A neutral Sr interstitial in SrLaSi4 [I-4m2] (30-atom cell, from the pure elements) was studied in r²SCAN, where its E_f equals 4.90 eV.

Within GGA-PBEsol, the rhombohedral Cr2Rh2C (10-11) surface [R-3m, #166] (7.0 Å thick) is found to have a surface energy σ of 2.66 J/m².

HfMnPd6 [P4/mmm] was studied in PBEsol+DMFT, where its largest lasting magnetic moment of any d shell in the paramagnetic regime equals 4.139 μB and its largest equal-time local magnetic moment of any d shell equals 4.212 μB.

Within PBE0, triclinic NaAuPbTe2 [P-1, #2] is found to have a computed widest DOS gap near the Fermi level EF of 2.102 eV and a computed HOMO-LUMO energy gap ΔEHL of 2.102 eV.

Te_Se (site 4 of 4) in monoclinic MgCd2SSe2 [Cm, #8] (sublattice concentration 1/12) was studied in r²SCAN+D4, where its computed widest DOS gap near the Fermi level EF equals 1.678 eV and its computed HOMO-LUMO energy gap ΔEHL equals 1.678 eV.

Within r²SCAN, v_Sb^{×} in triclinic SrPt5Sb [P-1, #2] (42-atom supercell) is found to have a mean outward displacement of first-shell atoms from the defect site of 0.143 Å and a largest displacement of a host atom of 0.293 Å.

Within r²SCAN+rVV10, Ag_Cu^{×} in tetragonal AgCu2VSe4 [P-42m, #111] (32-atom host supercell, chemical potentials taken from the elemental phases) is found to have an E_f of 0.71 eV.

Within r²SCAN+SOC, Na substituting for Ca in CaZnIn5 [P4/mmm] (1 in 4) is found to have a DOS within ~0.4 eV of EF of 0.407 states/eV per atom.

Within HISS+SOC, Re_Al in A15 V3Al (25% Re doping) is found to have a DOS within ~0.4 eV of EF of 0.789 states/eV per atom.

Within r²SCAN+rVV10, Se_S (4-fold site) in triclinic magnesium pyrosulfate [P-1, #2] (sublattice concentration 1/8) is found to have an energy of substitution of 3.48 eV.

the orthorhombic CaPdIn2 (001) surface [Cmcm, #63] (7.7 Å thick) was studied in LDA (VWN) (remark: doubtful), where its DOS within ~0.2 eV of EF equals 0.629 states/eV per atom.

Within AM05, Zn_Ga^{×} in orthorhombic ZnGaNO [Pmc21, #26] (32-atom host supercell, chemical potentials taken from the elemental phases) (remark: doubtful: it includes the strain energy of another functional's geometry) is found to have an E_f of 2.49 eV.

S_Se in tetragonal Cu2CdSiSe4 [I-42m, #121] (sublattice concentration 1/16) was studied in HSE (remark: doubtful: it includes the strain energy of another functional's geometry), where its energy of substitution equals -0.17 eV.

the tetragonal Hf4ZrCu (110) surface [P4/mmm, #123] (8.8 Å thick) was studied in MACE-MPA-0 (machine-learned potential), where its surface energy σ equals 1.59 J/m².

the monoclinic RbMgMnCl6 (100) surface [C2, #5] (6.5 Å thick) was studied in r²SCAN, where its electron affinity equals 6.35 eV.

Within MACE-MPA-0 (machine-learned potential), the (110) surface of ZrV4Ru5 [P4/mmm] (8.4 Å film) is found to have a surface energy σ of 2.07 J/m².

Within HSE, the (100) surface of FeSO4 [Pmn21] (11.9 Å film) (remark: not the ground state) is found to have a magnetic moment of 0.67 μB/atom.

O_i^{×} in γ-vanadium dihydride (24-atom supercell) was studied in HSE, where its DOS within ~0.4 eV of EF equals 0.126 states/eV per atom, its DOS spin polarization near EF equals -30.33 % and its total magnetic moment per cell equals 12.02 μB.

Within DFT-LDA, Pd substituting for Cu (site 2 of 2) in BaSr3Cu2 [C2/m] (1 in 12) is found to have a DOS within ~0.4 eV of EF of 0.699 states/eV per atom.

Within GGA-PBEsol, the monoclinic Sc3In2Te6 (110) surface [C2/m, #12] (5.9 Å thick) is found to have a DOS within ~0.2 eV of EF of 0.422 states/eV per atom.

Within GGA-PBEsol, Se substituting for P in GaBP2 [P-4m2] (1 in 16) is found to have a computed widest DOS gap near the Fermi level EF of 0.249 eV and a computed HOMO-LUMO energy gap ΔEHL of 0.000 eV.

monoclinic HfTaSe2Te2 [P2/m, #10] was studied in DFT-LDA (remark: doubtful: it includes the strain energy of another functional's geometry), where its formation energy equals -0.80 eV atom⁻¹.

Within r²SCAN+D3(BJ), H_i^{×} in trigonal Hf3S4Te2 [P-3m1, #164] (36-atom supercell) is found to have a DOS within ~0.4 eV of EF of 0.235 states/eV per atom.

Within HSE, the orthorhombic Ag5Se2S (100) surface [Imm2, #44] (8.8 Å thick) is found to have a computed band gap of 0.00 eV.